DFT results

[DFT (r2SCAN)] amorphous oxide of In and Zn in the atomic ratio 5:1, O atom (bonded to 2 In and 1 Zn at 1.92 to 2.07 Å), non-defective cell, melt-quench realization 4 (remark: such values missed their lab check; a learned potential made the glass): ¹⁷O quadrupolar coupling constant C_Q = 4.91 MHz, asymmetry η_Q of the quadrupole coupling tensor = 0.58
[HSE06 on r2SCAN geometries] amorphous oxide of Ga and Zn in the atomic ratio 1:2, O atom (bonded to 1 Ga and 2 Zn at 1.84 to 1.90 Å), non-defective cell, melt-quench realization 5 (remark: such values missed their lab check; a learned potential made the glass): ¹⁷O quadrupolar coupling constant C_Q = 4.03 MHz
[LAK on r2SCAN geometries] amorphous In-Ga-Zn oxide (In:Ga:Zn = 1:2:1), O atom (neighbours Ga at 1.83 Å (which has 5 O), Ga at 1.89 Å (5 O), Zn at 1.98 Å (4 O); 2.36 Å from the defect) at an O vacancy with one H 2.3 Å away (charge -1; as H on metal; the missing O was bonded to 1 In, 2 Ga and 1 Zn; the metals nearest to the vacant site are Ga at 1.6 Å, In at 1.7 Å, Ga at 2.5 Å, Zn at 2.6 Å and In at 3.7 Å) (remark: such values missed their lab check; a learned potential made the glass; metals trap two of the electrons, and in HSE06 such forms are almost never as stable as charge +1): ¹⁷O quadrupolar coupling constant C_Q = 4.30 MHz, asymmetry η_Q of the quadrupole coupling tensor = 0.38
[HSE06 on r2SCAN geometries] amorphous In-Zn oxide (In:Zn = 1:3), O atom (bonded to 1 In and 3 Zn; 3.35 Å from the defect) (the higher in coupling of 2 such) at an O vacancy holding one H (charge -1; as H on metal; the missing O was bonded to 1 In and 3 Zn; nearest metals Zn at 1.5 Å, Zn at 1.9 Å, In at 2.2 Å, Zn at 2.7 Å and Zn at 2.9 Å) (remark: such values missed their lab check; a learned potential made the glass; it may ionize in a larger cell; metals trap two of the electrons, and in HSE06 such forms are almost never as stable as charge +1): ¹⁷O quadrupolar coupling constant C_Q = -2.62 MHz
[DFT (r2SCAN)] amorphous oxide of In and Zn in the atomic ratio 1:1, O atom (bonded to 1 In and 3 Zn at 1.96 to 2.14 Å), non-defective cell, melt-quench realization 5 (remark: such values missed their lab check; a learned potential made the glass): ¹⁷O quadrupolar coupling constant C_Q = -1.83 MHz, asymmetry η_Q of the quadrupole coupling tensor = 0.30
[LAK on r2SCAN geometries] amorphous oxide of In and Ga in the atomic ratio 3:1, O atom (bonded to 2 In and 1 Ga; to 3 In and 1 Ga without the defect; 3.36 Å from the defect) at interstitial H (charge +1; as a hydroxyl; nearest metals In at 2.7 Å, In at 2.7 Å, In at 2.8 Å, In at 2.9 Å and In at 3.0 Å) (remark: such values missed their lab check; a learned potential made the glass; includes a lasting rearrangement of the glass): ¹⁷O quadrupolar coupling constant C_Q = 3.40 MHz
[HSE06 on r2SCAN geometries] amorphous Ga₂O₃ (a-Ga₂O₃), O atom (bonded to 3 Ga at 1.85 to 1.89 Å), non-defective cell, melt-quench realization 5 (remark: such values missed their lab check; a learned potential made the glass): ¹⁷O quadrupolar coupling constant C_Q = 5.82 MHz
[HSE06 on r2SCAN geometries] amorphous oxide of Ga and Zn in the atomic ratio 2:1, O atom (of a hydroxyl; neighbours Ga at 1.86 Å (which has 4 O), Ga at 2.00 Å (5 O); H at 0.979 Å; 0.98 Å from the defect) at interstitial H (charge -1; as a hydroxyl; nearest metals Ga at 2.4 Å, Ga at 2.6 Å, Ga at 2.9 Å, Zn at 3.0 Å and Ga at 3.1 Å) (remark: such values missed their lab check; a learned potential made the glass; metals trap two of the electrons): ¹⁷O quadrupolar coupling constant C_Q = 7.72 MHz, asymmetry η_Q of the quadrupole coupling tensor = 0.61
[HSE06 on r2SCAN geometries] amorphous In-Ga-Zn-O (In:Ga:Zn = 1:3:6), O atom (bonded to 1 Ga and 3 Zn; 3.50 Å from the defect) at interstitial H (charge +1; as a hydroxyl; nearest metals Zn at 2.5 Å, Ga at 2.7 Å, In at 2.8 Å, Zn at 3.0 Å and Zn at 3.1 Å) (remark: such values missed their lab check; a learned potential made the glass): ¹⁷O quadrupolar coupling constant C_Q = -2.08 MHz
[DFT (r2SCAN)] amorphous In-Ga-Zn oxide (In:Ga:Zn = 1:3:2), O atom (bonded to 2 Ga and 2 Zn; 2.64 Å from the defect) at interstitial H (charge -1; as H on metal; nearest metals Zn at 1.6 Å, Ga at 1.9 Å, Ga at 2.7 Å, Zn at 2.7 Å and Zn at 3.6 Å) (remark: such values missed their lab check; a learned potential made the glass; usually not the lowest form at this charge): ¹⁷O quadrupolar coupling constant C_Q = 2.91 MHz, asymmetry η_Q of the quadrupole coupling tensor = 0.45
[HSE06 on r2SCAN geometries] amorphous oxide of In and Ga in the atomic ratio 2:1, O atom (bonded to 2 In and 1 Ga at 1.93 to 2.13 Å), non-defective cell, melt-quench realization 8 (remark: such values missed their lab check; a learned potential made the glass): ¹⁷O quadrupolar coupling constant C_Q = 5.86 MHz
[DFT (r2SCAN)] amorphous oxide of Ga and Zn in the atomic ratio 1:5, O atom (bonded to 4 Zn at 1.97 to 2.14 Å), non-defective cell, melt-quench realization 5 (remark: such values missed their lab check; a learned potential made the glass): ¹⁷O quadrupolar coupling constant C_Q = -1.75 MHz, asymmetry η_Q of the quadrupole coupling tensor = 0.89
[HSE06 on r2SCAN geometries] amorphous In-Ga oxide (In:Ga = 1:2), O atom (bonded to 1 In and 2 Ga at 1.83 to 2.05 Å), defect-free, quenched sample 6 (remark: such values missed their lab check; a learned potential made the glass): ¹⁷O quadrupolar coupling constant C_Q = 5.94 MHz
[LAK on r2SCAN geometries] amorphous In-Ga oxide (In:Ga = 1:1), O atom (bonded to 2 In and 1 Ga; 3.76 Å from the defect) at interstitial H (charge -1; as H on metal; nearest metals Ga at 1.8 Å, In at 1.9 Å, In at 3.0 Å, In at 3.6 Å and In at 3.7 Å) (remark: such values missed their lab check; a learned potential made the glass; usually not the lowest form at this charge; includes a lasting rearrangement of the glass): ¹⁷O quadrupolar coupling constant C_Q = -3.34 MHz
[HSE06 on r2SCAN geometries] amorphous In-Ga-Zn-O (In:Ga:Zn = 2:1:3), O atom (bonded to 1 In and 2 Zn; 3.09 Å from the defect) at interstitial H (charge -1; as H on metal; nearest metals In at 1.8 Å, Ga at 1.9 Å, Zn at 2.5 Å, Zn at 3.2 Å and In at 3.3 Å) (remark: such values missed their lab check; a learned potential made the glass; usually not the lowest form at this charge; includes a lasting rearrangement of the glass): ¹⁷O quadrupolar coupling constant C_Q = 5.54 MHz
[LAK on r2SCAN geometries] a-InGaZnO₄ cooled at a rate of 3 × 10¹² K/s, O atom (bonded to 1 In, 1 Ga and 2 Zn; 2.81 Å from the defect) at an O vacancy (charge +2; the missing O was bonded to 1 Ga and 2 Zn; nearest metals Zn at 2.2 Å, Ga at 2.7 Å, Zn at 2.8 Å, Zn at 3.0 Å and Ga at 3.5 Å) (remark: such values missed their lab check; a learned potential made the glass; includes a lasting rearrangement of the glass): ¹⁷O quadrupolar coupling constant C_Q = 3.84 MHz